Simulation summary

1. Hg$_{3}$Te$_{2}$Br$_{2}$ in I2$_{1}$3, electrons in the conduction band: HSE06 + spin-orbit coupling maximum PF/τ at 300 K 8.5 ×10¹⁰ W/(m K² s), maximum PF/τ at 600 K 25 ×10¹⁰ W/(m K² s), maximum PF/τ at 900 K 47 ×10¹⁰ W/(m K² s)
2. Ca$_{3}$As$_{2}$P in P-62m, mobile holes (h⁺): HSE06 + spin-orbit coupling maximum power factor divided by relaxation time at 300 K with a Seebeck coefficient magnitude of at least 100 μV/K 3.0 ×10¹⁰ W/(m K² s), maximum power factor divided by relaxation time at 600 K with a Seebeck coefficient magnitude of at least 100 μV/K 13 ×10¹⁰ W/(m K² s)
3. AgAlSiS$_{4}$ in I-4, electrons in the conduction band: r2SCAN + spin-orbit coupling maximum PF/τ at 300 K 14 ×10¹⁰ W/(m K² s), maximum PF/τ at 600 K 35 ×10¹⁰ W/(m K² s), maximum PF/τ at 900 K 54 ×10¹⁰ W/(m K² s)
4. Ag4SnP10 in R3m, electrons: HSE06 + spin-orbit coupling maximum PF/τ at 300 K 1.5 ×10¹⁰ W/(m K² s), maximum PF/τ at 600 K 5.5 ×10¹⁰ W/(m K² s), maximum PF/τ at 900 K 15 ×10¹⁰ W/(m K² s)